Crystal  Symmetry  Case  Functional  Remark  Result
hydroxylated monoclinic HfO2(-111), with 2.3 terminal OH and 2.3 bridging OH per nm²  -  reaction O-H* + BCl3 → O-BCl2* + HCl (first ligand exchange), 1.31 nm² cell  transition-state theory on HSE06-D3(BJ)//r2SCAN+rVV10  r2SCAN+rVV10 missed its lab check on barriers; a higher saddle may lie on the way; other bonds change too; the products lie above the transition state; the saddle may be that of another motion  log10(kf/s⁻¹) at 100 °C starting from the adsorbed pre-reaction complex 4.0; log10(kf/s⁻¹) at 200 °C starting from the adsorbed pre-reaction complex 6.2; log10(kf/s⁻¹) at 300 °C starting from the adsorbed pre-reaction complex 7.7; log10(kf/s⁻¹) at 400 °C starting from the adsorbed pre-reaction complex 8.7
aqueous cleavage of the Ge-O bond of Ge(GeH3)3-OH (a cluster model of germanium) by acid hydrolysis with H3O⁺  -  extra explicit waters: 3, etchant: 1 M, mechanism: associative  r2SCAN-D4/SMD//B3LYP-D4  this method missed its lab check; the vibrations don't confirm a saddle  maximum Gibbs energy rise from the reactants or any minimum to a later transition state at 25 °C 30.9 kJ mol⁻¹; per-bond log10 TST rate (rate in s⁻¹) for 1 M etchant at T = 25 °C 7.4
Si etch reaction in which HF2⁻(aq) accompanied by NH4⁺(aq) cleaves the Si-Si bond of the model cluster SiH2F-SiH3  -  3 additional explicit water molecules, 1 M preassociated etchant, associative pathway  r2SCAN-D4/SMD//B3LYP-D4  this method missed its lab check; the change with temperature is unreliable  log10 of the Eyring rate constant per bond (s⁻¹) at 80 °C and 1 M preassociated etchant 1.0
zinc-blende InP  F-43m  Cd on In's site next to Cd on In's site, charge -1, spin 1/2, about C2v symmetry, nucleus: In with 4 P at 2.52 to 2.57 Å, 2.52 Å from the atom with the most spin, mean of 2 alike  r2SCAN on HSE06 geometries  probably depends on the cell's size  Voronoi atomic spin population ρ -0.003 electrons
orthorhombic yttrium fluoride  -  P_i defect  r2SCAN  -  nearest-neighbour P–Y distance, charge state -4 2.69 Å
additional S atom in a-TaN  -  in one cell, at the most stable site, with nearby atoms Ta 2.49, Ta 2.56, Ta 2.56, Ta 2.57, Ta 2.58, N 2.84, N 2.86, Ta 3.13 Å away, without zero-point energy  r2SCAN  not checked against measurements; a cell of the glass isn't fully settled; a most stable site has a host atom moved to another place, and a lower one may have been missed; a learned potential made the glass  absorption energy per atom at the most stable site relative to triplet-state S2 gas -1.56 eV
N2 on OH/H-terminated Ge(100)-(2×1), one of each per dimer, with the OH groups all on one side of the dimer row  -  intact molecule, surface coverage 0.78 nm^-2  r2SCAN+rVV10  -  Bader charge on the adsorbate (net, positive for electron loss) 0.00 e; E_vac(after adsorption) − E_vac(before adsorption) -0.04 eV
H2O2 adsorbed on bare Al(111)  -  coverage 0.91 per nm², reacted: split into OH2 (on Al) and O (on Al), 1 O-O and 1 O-H bonds opened and 1 O-H bond formed  vdW-DF2  the same calculation in r2SCAN+rVV10 missed its lab check  reaction energy for chemisorption from the gas, with reaction at the surface (negative = exothermic) -6.11 eV
dimolybdenum carbide  Pbcn, #60  bound N–vacancy pair, with the vacancy on the C site,, N neighboring 6 Mo, incl. C vacancy formation, μ_N from NH3 with H2 as product, μ_C from pure C  RPBE on rescaled r2SCAN geometries  not checked against measurements  solution energy without ZPE correction 0.89 eV; energy of solution corrected for zero-point vibrations using r2SCAN frequencies 0.48 eV
amorphous In-Ga oxide (In:Ga = 1:1)  -  O atom (bonded to 3 In and 1 Ga; 3.44 Å from the defect) at interstitial H (charge +1; as a hydroxyl; nearest metals Ga at 2.4 Å, Ga at 2.5 Å, In at 2.6 Å, In at 2.6 Å and In at 2.7 Å)  LAK on r2SCAN geometries  such values missed their lab check; a learned potential made the glass  C_Q(¹⁷O) 1.77 MHz
interstitial Si near the interface of SiO2 on Si(001) (model 3)  -  5.4 Å into Si from interface 1, 4 Si bonds at q = +2, 4 Si bonds at q = -1  TASK  one site in one model; shallow levels aren't counted; the defect moves or rebonds away from this site; its depth differs with its charge  q(EF = E_VBM), Si 2 e; stable charge state with the Fermi level at the conduction band minimum of Si 0.00 e
Ca+Ti co-substituted Al0.75Sc0.25N in the zinc blende structure (cation site fractions: Ca 8.33%, Ti 8.33%)  -  fully relaxed, single Al28Sc12Ti4Ca4N48 SQS  r2SCAN+rVV10  not checked against measurements  energy relative to the wurtzite phase 125.7 meV per formula unit
elementary step *NH2 → *NH + *H over Sc/Si-terminated ScSi(010) (lattice parameters ordered c < a < b)  -  -  harmonic transition-state theory on optB88-vdW//rev-vdW-DF2  the same calculation in rev-vdW-DF2 missed its lab check on barriers  lg(k_fwd/s⁻¹) at 200 °C -5.4; lg(k_fwd/s⁻¹) at 300 °C -2.1; lg(k_fwd/s⁻¹) at 400 °C 0.3; log10 of the reverse rate constant in s⁻¹ at 300 °C, per site at unit coverages 1.6
Ti(N(CH3)2)3Cp adsorbed on Si-terminated C54-TiSi2(111) precovered with 13.2 H per nm²  -  periodic surface cell of 1.82 square nanometres  rev-vdW-DF2  the search may have missed a lower arrangement of the layer; may include a further rebuilding of the surface  Bader charge on the adsorbate (net) 0.00 e; change in surface work function after adsorption -0.29 eV; ω_max of the adsorbate (harmonic) 3149 cm^-1
uncovered (111) face of iridium  -  Sn atom (bonded to Ir of the surface) of intact adsorbed SnCl4, coverage 0.98 × 10¹⁴ cm⁻²  PBEsol ΔSCF on r2SCAN+rVV10 geometries  not checked against measurements; partly dissociated, with a bond stretched by over 18%; at best metastable, as a reacted form is lower  XPS chemical shift of Sn 3d5/2 vs. Sn bonded to 4 Cl in SnCl4(g) (adsorbate-free surface work function added) -3.91 eV
aluminum nitride  -  Be_Al–V_Al, M_tot = 0 μ_B at q = -2, M_tot = 1 μ_B at q = -3  HISS  the spin is unsure; may be a broken-symmetry spin state; the pair isn't bound at some charges; the carrier's state changes on the way, so the curve is extrapolated; from an extrapolated curve; such barriers missed their lab check, and real ones can be far lower  Eb,n (classical, CC diagram, q = -2 before capture) 1.53 eV